First-principles data

Crystal; Space group; Functional; Remark; Total magnetic moment per atom [Bohr magnetons per atom]
PrMg2Ni8Pd; R-3m; DFT (r2SCAN); 4f moments left out; 0.3
Sr3Rh2Sb3; Cmcm; r2SCAN+rVV10; -; 0.0
TiNbAl6; P4/mmm; DFT (r2SCAN); -; 0.0
NaCuO; I4/mmm; hybrid DFT (HSE06); -; 0.0
Gd16Bi15SbO48; R3; DFT (r2SCAN); the magnetic order is undecided; 0.0
Bi2Te2O7; C2/m; DFT (r2SCAN); -; 0.0
TiCrC2; P63/mmc; DFT (r2SCAN); -; 0.0
delafossite AgAlO2; R-3m; hybrid DFT (HSE06); -; 0.0
cubic double perovskite Sr2CrNbO6; -; DFT (r2SCAN); -; 0.0
Nd5Bi3; P63/mcm; r2SCAN+rVV10; 4f moments left out; 0.0
In3PTe3; Cm; DFT (r2SCAN); -; 0.0
Y4HfN5; Immm; DFT (r2SCAN); -; 0.0
CaZrGe2O7; C2; hybrid DFT (HSE06); -; 0.0
PbMg7Mo16O32; I-42m; r2SCAN+U; -; 0.0
Li2BaTe2; Pnma; DFT (r2SCAN); -; 0.0
Hf5Sb3; Pnma; r2SCAN+rVV10; -; 0.0
tetragonal PtO; -; DFT (r2SCAN); -; 0.0
Zr15ReO32; P1; DFT (r2SCAN); the magnetic order is undecided; 0.1
Mn2Al3; P4132; DFT (r2SCAN); -; 0.0
Ba2Ru7O18; P-1; r2SCAN+U; -; 0.0
Hg8Cd3WTe8S4; Cm; DFT (r2SCAN); -; 0.0
CeTi2O5; Pmmn; hybrid DFT (HSE06); -; 0.0
Ba15CaTi24O64; Cm; DFT (r2SCAN); -; 0.0
PtBe5; F-43m; DFT (r2SCAN); -; 0.0
CeThSi4; I-4m2; DFT (r2SCAN); the magnetic order is undecided; 0.0
CoGa35N36; P3m1; r2SCANh; the magnetic order is undecided; 0.1
BiAuO3; Pnma; r2SCAN+rVV10; -; 0.0
SrCa2Cu2; Cmc21; DFT (r2SCAN); -; 0.0
Al24RuB7N32; P1; DFT (r2SCAN); the magnetic order is undecided; 0.0
BaAlBO4; P21/c; DFT (r2SCAN); -; 0.0
Zr2IrCu; Pmc21; DFT (r2SCAN); -; 0.0
cubic PbZrO3; Pm-3m; hybrid DFT (HSE06); -; 0.0